hybrid DFT (HSE06) predicts that an interstitial iron atom (Fe_i) in zinc-blende SiGe (ordered alloy, paramagnetic S = 3/2 centre, net charge +1, ~C3v) has an integrated spin density summed over all Fe sites of 2.81 electrons, an integrated spin density summed over all Ge sites of 0.03 electrons and an integrated spin density summed over all Si sites of 0.16 electrons. r2SCAN+rVV10 + transition-state theory with a kT/h prefactor gives an N dangling bond (backed by two Si) near the interface of nitrided SiO2 on Si(001) (1.9 Å into the amorphous SiO2 from interface 2, total charge 0, reaction: N-H + H′2 → N-H′ + HH′) (remark: one path at one site in one model; the same calculation in HSE06 missed its lab check) a log10(kf/s⁻¹) with zero-point energy correction at 125 °C of -31.5, a log10(kf/s⁻¹) with zero-point energy correction at 400 °C of -13.1, a log10(k_rev/s⁻¹) with zero-point energy correction at 125 °C of -31.5 and a log10(k_rev/s⁻¹) with zero-point energy correction at 400 °C of -13.1. DD-r2SCAN gives Os on Zr's site in monoclinic ZrO2 (P21/c) (net spin 2 μB at charge +2 and 3 μB at charge +1) (remark: a lower electronic state was found; such values missed their lab check) an E(q = +2, Req of q = +1) − E(q = +2, Req of q = +2) of 1.22 eV, a Huang–Rhys factor on the q = +2 potential energy surface, starting from the q = +1 structure of 32, a 1D effective phonon energy ħΩ, charge +2, +2/+1 CCD of 34 meV, an E(q = +1, Req of q = +2) − E(q = +1, Req of q = +1) of 1.82 eV, a Huang–Rhys factor on the q = +1 potential energy surface, starting from the q = +2 structure of 69 and a 1D effective phonon energy ħΩ, charge +1, +2/+1 CCD of 24 meV. r2SCAN ΔSCF on r2SCAN+rVV10 geometries predicts that an O atom (in C6H19GaHfN3O2; bonded to Ga and Hf) of the adsorbed product of the step Ga-O-H* + Hf(NMe2)4 → Ga-O-Hf(NMe2)3* + HNMe2 (earlier: GaMe3 binds at O-H and loses Me as CH4, then H2O replaces the grafted group's Me with OH, releasing CH4 (twice)) on α-cristobalite SiO2(101) with 4.9 Q³ silanols/nm² (at a coverage of 0.61/nm²) (remark: its lab check passed, but had no case like this; the product may have lower forms) has a BE(O 1s) relative to E_vac of the surface prior to adsorption (single-line experimental calibration) of 536.05 eV, an EB(O 1s) − EB(substrate O 1s) of -1.92 eV, an O 1s XPS shift due to initial-state effects, measured from the substrate's own peak of -0.88 eV and a final-state contribution to the O 1s core-level shift relative to the substrate peak of -1.04 eV. PBE0-D3(BJ)//ωB97X-D3(BJ) predicts that the gas-phase reaction e + RhOBr → RhBr + O⁺ + 2e (remark: not checked against measurements) has a thermochemical threshold Eth(0 K) of 17.52 eV. r2SCAN on r2SCAN+rVV10 geometries gives a surface Hf atom (bonded to 6 O, and to Cl of the adsorbate; 3.3 Å below the adsorbate-free surface's top heavy atom) beside intact adsorbed AlCl3 on amorphous HfO2 with 6.7 OH per nm² (coverage 0.84 per nm²) (remark: one small patch, and a learned potential made the glass; a bond of the surface opens) a net Bader charge of the hafnium atom in the ground state of 2.60 e and an atoms-in-molecules (AIM) charge on Hf with the core vacancy present and its charge counted of 2.73 e. a mean-field microkinetic model on RPBE//rev-vdW-DF2 (worse than guessing on published processes) predicts that thermal ALD of IrSi on Si-terminated IrSi(011) (axes b < a < c) from Ir(acac)(CO)2, then SiHCl3, then H2 (doses: 10 Pa for 2 s then 100 Pa for 10 s then 100 Pa for 10 s, with 5 s purges, acac: acetylacetonate) (remark: this model missed its lab check; growth from the precursor alone may be false; the precursor already loosens a ligand as it lands; the model has no sink for the precursor's carbon, so any that stays limits growth; saturation is unsure, as dense layers rebuild the surface; self-limited growth, off the film's composition) has a net Ir growth per cycle at 300 °C of 1.6 atoms/nm², a net Si growth per cycle at 300 °C of 0.043 atoms/nm², a net Ir growth per cycle at 400 °C of 5.3 atoms/nm² and a net Si growth per cycle at 400 °C of 0.72 atoms/nm². DD-PBE0 on HSE06 geometries predicts that an interstitial carbon atom (C_i) in beta-gallium(III) oxide (C2/m) (charge +3, spin 1/2, about Cs symmetry, nucleus: O with 1 C at 1.37 Å and 2 Ga at 1.97 to 2.15 Å, 1.37 Å from the atom with the most spin, mean of 2 alike) (remark: this charge is never the stable one) has a ¹⁷O isotropic hyperfine coupling constant of -29.7 MHz, an anisotropic ¹⁷O hyperfine coupling constant b (A∥ = a + 2b) of -18.2 MHz and a spin density integrated over the atom's Voronoi cell of 0.096 electrons. HSE06 ΔSCF gives an O atom (bonded to 1 H at 1.00 Å, 1 Si at 1.68 Å and 1 Ga at 2.15 Å; bonded to the added H; 0.6 Å into the amorphous InGaZnO4 from the interface) at interstitial H (charge +1; at the interface) in a stack of amorphous SiO2 film on amorphous InGaZnO4 (remark: atoms' shifts narrowly missed their lab check; one small model of the interface; includes a wider rearrangement of the stack) an O 1s XPS peak shift toward higher binding energy from the average position inside the amorphous InGaZnO4 before the defect is introduced of 2.00 eV. DFT (r2SCAN) predicts that an O atom (bonded to 3 Zn; 3.59 Å from the defect) at an O vacancy (charge +2; the missing O was bonded to 2 In and 1 Zn; nearest metals In at 2.0 Å, In at 2.1 Å, Zn at 2.8 Å, Zn at 3.3 Å and Zn at 3.5 Å) in non-crystalline In-Zn oxide of metal composition In:Zn = 1:1 (remark: not checked against measurements; a learned potential made the glass; without the cell's charged background, about 0.2 eV higher per unit of positive charge; with the core hole its sign may differ) has an initial-state O 1s core-level binding energy shift relative to the O average in the defect-free film of -0.31 eV and an O 1s binding energy shift without final-state effects, relative to the same atom in the absence of the defect of 0.03 eV. transition-state theory on r2SCAN+rVV10 gives the reaction O-H* + Ru(tmm)(CO)3 → O-Ru(CO)3(tmm·H)* (Ru(tmm)(CO)3 = tricarbonyl(trimethylenemethane)ruthenium) at a full inhibitor layer of butanethiol (bound by BuSH + OH* → C4H9S* + H2O; 5.2 per nm²) on amorphous InGaZnO4 film surface with an areal OH density of 6.9/nm² (10 Pa gas pressure, 1.16 nm² cell) (remark: not checked against measurements; from a constrained structure, not a true saddle; one patch of a glass that a learned potential made; the slab has a lower form; with estimated vibrations) a log10 of the pre-exponential factor for the reaction from the adsorbed state in s⁻¹ at 250 °C of 12.9 and a common logarithm of the forward reaction rate coefficient (per second, from the adsorbed state) at 250 °C of -35.3. ωB97M-V//ωB97X-D3(BJ) gives the gas-phase electron-impact dissociative ionization e + OsO2F2 → OsO2F⁺ + F + 2e (remark: not checked against measurements) a thermochemical threshold Eth(0 K) of 13.67 eV. CCSD(T)//PBE0-D3(BJ) predicts that the gas-phase reaction GaMe2(SiH3) → GaMe(SiH3) + Me (remark: not checked against measurements) has a bond dissociation enthalpy (BDE) at 298 K of 309.3 kJ mol⁻¹. ωB97X-D3(BJ) gives gaseous TeOF⁺ (singlet, cation of: fluorooxotellurium) a Hirshfeld partial charge on tellurium of 1.25 e, a Hirshfeld partial charge on oxygen of -0.16 e and a Hirshfeld partial charge on fluorine of -0.09 e. DFT (r2SCAN) predicts that the (43-72) twin boundary in hcp Ru has a radius of the largest sphere that contains no nucleus of 2.19 Å. DFT (r2SCAN) gives a Ga atom (bonded to 3 O and 1 H; to 4 O without the defect; 1.42 Å from the defect) at an O vacancy holding one H (charge -1; as H on metal; the missing O was bonded to 1 In, 1 Ga and 1 Zn; nearest metals Ga at 1.4 Å, In at 1.8 Å, Zn at 2.2 Å, In at 3.2 Å and Zn at 3.3 Å) in amorphous In-Ga-Zn oxide (In:Ga:Zn = 4:2:3) (remark: such values missed their lab check; a learned potential made the glass; it may ionize in a larger cell; metals trap two of the electrons, and in HSE06 such forms are almost never as stable as charge +1) a ⁷¹Ga C_Q of -13.2 MHz and an electric-field-gradient (EFG) asymmetry η of 0.27. CCSD(T)//ωB97X-D3(BJ) gives the gas-phase dissociative electron attachment e⁻ + AlH(SiMe3) → AlH + SiMe3⁻ (remark: not checked against measurements) a thermochemical threshold Eth(0 K) of 0.58 eV. scalar-relativistic r2SCAN gives an isolated pair of neutral Na and Hg atoms (lowest electronic state found, spin-unrestricted) an expectation value of the S² operator with the atoms 1.2 Å apart of 0.79, an expectation value of the S² operator with the atoms 1.3 Å apart of 0.76, an expectation value of the S² operator with the atoms 1.4 Å apart of 0.75, an expectation value of the S² operator with the atoms 1.5 Å apart of 0.75, an expectation value of the S² operator with the atoms 1.6 Å apart of 0.75 and an expectation value of the S² operator with the atoms 1.8 Å apart of 0.75. LC-ωPBE-D3(BJ)/SMD//B3LYP-D4 gives SiGe cluster model Ge(SiH3)2F-H undergoing Ge-H oxidation by aqueous HO2⁻ (with 3 extra water molecules treated explicitly, 1 mol L⁻¹ etchant, oxidation via a multistep mechanism) (remark: this method missed its lab check; no saddle was found, so a constrained structure stands in for it) a Gibbs free energy of the first transition state (Ge-O bond formation) relative to the separated reactants at 25 °C of 14.0 kJ mol⁻¹. DFT (r2SCAN) predicts that Sb-substituted wurtzite AlN (8.33% cation-site substitution) (zero stress, one Al44Sb4N48 special quasirandom structure (SQS), single-domain) (remark: the same calculation in r2SCAN+rVV10 missed its lab check) has a d33 of 3.0 pm/V, a d31 of -1.6 pm/V, a d15 of -0.9 pm/V and a thin-film piezoelectric coefficient d33,f along c, substrate-clamped of 2.13 pm/V. RPBE//rev-vdW-DF2 gives CH3CCH(ads) → CH3CC(ads) + H(ads) on Al-terminated γ-TiAl(110) a forward activation barrier from the adsorbed reactant of 0.55 eV and an apparent activation barrier, referenced to the gas-phase reactant of -0.96 eV. rev-vdW-DF2 predicts that cyclo[C(CH2CH3)(Si)CHCHCHCH] adsorbed on Si-terminated CoSi2(111) has a net Bader charge of the adsorbate of 0.31 e, a work function change upon adsorption at one adsorbate per 1.12 nm² of -0.73 eV and a wavenumber of the stiffest harmonic adsorbate mode of 3130 cm^-1. a collision-limit estimate on r2SCAN-D4//PBE0-D3(BJ) predicts that the gas-phase reaction Mg(hfac)2 → Mg(hfac) + hfac (hfac: hexafluoroacetylacetonato) (remark: not checked against measurements) has a maximum possible log10 k∞ at 200 °C, k∞ in s⁻¹ of -38.1, a maximum possible log10 k∞ at 300 °C, k∞ in s⁻¹ of -27.6 and a maximum possible log10 k∞ at 400 °C, k∞ in s⁻¹ of -20.2. r2SCAN+rVV10 predicts that B3-type ZnO with Ca at 8.33% cation-site occupancy (0 GPa, Zn44Ca4O48 quasirandom supercell, single configuration) has a volume per cation site of 24.12 Å^3.